First-principles data

Compound, Space group, Method, Result
Li2Au5Cd, I4/mmm, r2SCAN meta-GGA, first-neighbor distance r(Au–Au) 2.87 Å; NN Au–Cd separation 2.87 Å; NN Li–Au separation 2.87 Å
NdSmGeBr2, P3m1, r2SCAN+rVV10, NN Sm–Ge separation 2.94 Å; NN Nd–Ge separation 2.96 Å; NN Sm–Br separation 3.00 Å; NN Nd–Br separation 3.04 Å
RbCu2H3, Cmcm, r2SCAN meta-GGA, NN Cu–H separation 1.67 Å; NN Rb–H separation 3.17 Å
HfNiP2, P4/nmm, r2SCAN meta-GGA, NN Ni–P separation 2.27 Å; first-neighbor distance r(P–P) 2.53 Å; NN Hf–P separation 2.71 Å
CuFeAsO6, C2/c, r2SCAN+U, NN Fe–O separation 1.81 Å; NN As–O separation 1.82 Å; NN Cu–O separation 1.97 Å
Ru3Rh, Pmm2, r2SCAN meta-GGA, first-neighbor distance r(Ru–Ru) 2.64 Å; NN Ru–Rh separation 2.65 Å
Ti2Rh3Sn, P-3m1, r2SCAN meta-GGA, NN Ti–Rh separation 2.45 Å; NN Rh–Sn separation 2.71 Å
V4Cr2Ga, R-3m, r2SCAN meta-GGA, NN V–Cr separation 2.52 Å; first-neighbor distance r(V–V) 2.56 Å; NN V–Ga separation 2.61 Å
NiNp3O10, P-1, r2SCAN+U, NN Np–O separation 1.81 Å; NN Ni–O separation 1.99 Å
Li4Br3F, Pmn2_1, r2SCAN meta-GGA, NN Li–F separation 1.89 Å; NN Li–Br separation 2.49 Å
Y3MnNi8, R3m, r2SCAN meta-GGA, first-neighbor distance r(Ni–Ni) 2.43 Å; NN Mn–Ni separation 2.77 Å; NN Y–Ni separation 2.78 Å
RbHg3Br7, C2/m, r2SCAN+rVV10, NN Hg–Br separation 2.47 Å; NN Rb–Br separation 3.33 Å
LaYInSn, Amm2, r2SCAN meta-GGA, NN In–Sn separation 2.94 Å; NN La–Sn separation 3.25 Å; NN Y–Sn separation 3.27 Å
C18H12N2O6, P-1, r2SCAN+rVV10, NN C–H separation 1.08 Å; NN O–N separation 1.23 Å; NN C–O separation 1.36 Å; first-neighbor distance r(C–C) 1.38 Å
La2Cu3Al5, Ibam, r2SCAN meta-GGA, NN Cu–Al separation 2.49 Å; NN La–Al separation 3.18 Å
Ca8Ga3, P-1, r2SCAN meta-GGA, NN Ca–Ga separation 3.04 Å